{"formula": "tetragonal LaOs2Si2", "sg": "I4/mmm", "xc": "TASK", "remark": "not checked against measurements", "product ρλ of resistivity and mean free path (constant mean free path, along a) [×10⁻¹⁶ Ω m²]": 22.0, "product ρλ of resistivity and mean free path (constant mean free path, along c) [×10⁻¹⁶ Ω m²]": 10.4, "product ρλ of resistivity and mean free path (constant mean free path, averaged over directions) [×10⁻¹⁶ Ω m²]": 16.0}
{"formula": "hexagonal B2Ir3Lu", "sg": "P6/mmm", "case": "after r2SCAN structural relaxation", "xc": "r2SCAN with spin–orbit coupling", "product ρλ of resistivity and mean free path (constant mean free path, along a) [×10⁻¹⁶ Ω m²]": 26.9, "product ρλ of resistivity and mean free path (constant mean free path, along c) [×10⁻¹⁶ Ω m²]": 9.36, "product ρλ of resistivity and mean free path (constant mean free path, from the conductivity's mean over directions) [×10⁻¹⁶ Ω m²]": 16.6}
{"formula": "cubic AgY", "sg": "Pm-3m", "case": "after r2SCAN structural relaxation", "xc": "LAK", "product ρλ of resistivity and mean free path (constant mean free path) [×10⁻¹⁶ Ω m²]": 12.3}
{"formula": "BaNiO3-type barium titanium sulfide", "case": "after r2SCAN structural relaxation", "xc": "LAK", "remark": "its Fermi surface is small, so slight doping could change this greatly; it has a gap, or nearly one, in some functional, so may be no metal", "product ρλ of resistivity and mean free path (constant mean free path, along a) [×10⁻¹⁶ Ω m²]": 892, "product ρλ of resistivity and mean free path (constant mean free path, along c) [×10⁻¹⁶ Ω m²]": 1070, "product ρλ of resistivity and mean free path (constant mean free path, from the conductivity's mean over directions) [×10⁻¹⁶ Ω m²]": 944}
{"formula": "D019 AlLa3", "case": "after r2SCAN structural relaxation", "xc": "HSE06 hybrid DFT", "product ρλ of resistivity and mean free path (constant mean free path, along a) [×10⁻¹⁶ Ω m²]": 13.4, "product ρλ of resistivity and mean free path (constant mean free path, along c) [×10⁻¹⁶ Ω m²]": 21.0, "product ρλ of resistivity and mean free path (constant mean free path, from the conductivity's mean over directions) [×10⁻¹⁶ Ω m²]": 15.3}
{"formula": "Chevrel-phase Mo3Te4", "case": "after r2SCAN structural relaxation", "xc": "LAK", "product ρλ of resistivity and mean free path (constant mean free path, along a) [×10⁻¹⁶ Ω m²]": 91.2, "product ρλ of resistivity and mean free path (constant mean free path, along c) [×10⁻¹⁶ Ω m²]": 173, "product ρλ of resistivity and mean free path (constant mean free path, from the conductivity's mean over directions) [×10⁻¹⁶ Ω m²]": 108}
{"formula": "tetragonal hafnium silicon telluride (HfSiTe)", "sg": "P4/nmm", "case": "after r2SCAN structural relaxation", "xc": "r2SCAN with spin–orbit coupling", "remark": "without dispersion, so weakly bound layers or chains may lie too far apart", "product ρλ of resistivity and mean free path (constant mean free path, along a) [×10⁻¹⁶ Ω m²]": 20.2, "product ρλ of resistivity and mean free path (constant mean free path, along c) [×10⁻¹⁶ Ω m²]": 268, "product ρλ of resistivity and mean free path (constant mean free path, from the conductivity's mean over directions) [×10⁻¹⁶ Ω m²]": 29.2}
{"formula": "orthorhombic NbPV", "sg": "Pnma", "case": "relaxed using the r2SCAN functional, b the shortest axis and c the longest", "xc": "LAK", "product ρλ of resistivity and mean free path (constant mean free path, along a) [×10⁻¹⁶ Ω m²]": 9.66, "product ρλ of resistivity and mean free path (constant mean free path, along b) [×10⁻¹⁶ Ω m²]": 12.1, "product ρλ of resistivity and mean free path (constant mean free path, along c) [×10⁻¹⁶ Ω m²]": 14.0, "product ρλ of resistivity and mean free path (constant mean free path, from the conductivity's mean over directions) [×10⁻¹⁶ Ω m²]": 11.6}
{"formula": "tetragonal IrTi", "sg": "P4/mmm", "case": "after r2SCAN structural relaxation", "xc": "r2SCAN with spin–orbit coupling", "remark": "the lattice has imaginary phonons at 295 K in one or more functionals", "product ρλ of resistivity and mean free path (constant mean free path, along a) [×10⁻¹⁶ Ω m²]": 8.00, "product ρλ of resistivity and mean free path (constant mean free path, along c) [×10⁻¹⁶ Ω m²]": 5.36, "product ρλ of resistivity and mean free path (constant mean free path, from the conductivity's mean over directions) [×10⁻¹⁶ Ω m²]": 6.87}
{"formula": "purple plague (AuAl2)", "sg": "Fm-3m", "case": "after r2SCAN structural relaxation", "xc": "HSE06 hybrid DFT", "product ρλ of resistivity and mean free path (constant mean free path) [×10⁻¹⁶ Ω m²]": 10.1}
{"formula": "monoclinic Al4Mo", "sg": "Cm", "case": "r²SCAN geometry, c < a < b setting", "xc": "r2SCAN with spin–orbit coupling", "product ρλ of resistivity and mean free path (constant mean free path, from the conductivity's mean over directions) [×10⁻¹⁶ Ω m²]": 35.9}
{"formula": "hexagonal BRh6Sn4", "sg": "P63/mmc", "case": "after r2SCAN structural relaxation", "xc": "LAK", "product ρλ of resistivity and mean free path (constant mean free path, along a) [×10⁻¹⁶ Ω m²]": 49.3, "product ρλ of resistivity and mean free path (constant mean free path, along c) [×10⁻¹⁶ Ω m²]": 22.9, "product ρλ of resistivity and mean free path (constant mean free path, from the conductivity's mean over directions) [×10⁻¹⁶ Ω m²]": 35.6}
{"formula": "trigonal ditantalum nitride (Ta2N)", "sg": "P-3m1", "xc": "r2SCAN meta-GGA", "remark": "not checked against measurements", "product ρλ of resistivity and mean free path (constant mean free path, along a) [×10⁻¹⁶ Ω m²]": 11.5, "product ρλ of resistivity and mean free path (constant mean free path, along c) [×10⁻¹⁶ Ω m²]": 7.38, "product ρλ of resistivity and mean free path (constant mean free path, averaged over directions) [×10⁻¹⁶ Ω m²]": 9.68}
{"formula": "tetragonal BaGe2Ni2", "sg": "I4/mmm", "case": "after r2SCAN structural relaxation", "xc": "LAK", "product ρλ of resistivity and mean free path (constant mean free path, along a) [×10⁻¹⁶ Ω m²]": 10.7, "product ρλ of resistivity and mean free path (constant mean free path, along c) [×10⁻¹⁶ Ω m²]": 29.3, "product ρλ of resistivity and mean free path (constant mean free path, from the conductivity's mean over directions) [×10⁻¹⁶ Ω m²]": 13.6}
{"formula": "monoclinic rhodium silicide (RhSi)", "sg": "P21/c", "case": "relaxed using the r2SCAN functional, a the shortest axis and c the longest", "xc": "LAK", "product ρλ of resistivity and mean free path (constant mean free path, from the conductivity's mean over directions) [×10⁻¹⁶ Ω m²]": 100}
{"formula": "tetragonal Pb2Pd", "sg": "I4/mcm", "case": "after r2SCAN structural relaxation", "xc": "r2SCAN with spin–orbit coupling", "product ρλ of resistivity and mean free path (constant mean free path, along a) [×10⁻¹⁶ Ω m²]": 13.5, "product ρλ of resistivity and mean free path (constant mean free path, along c) [×10⁻¹⁶ Ω m²]": 16.1, "product ρλ of resistivity and mean free path (constant mean free path, from the conductivity's mean over directions) [×10⁻¹⁶ Ω m²]": 14.3}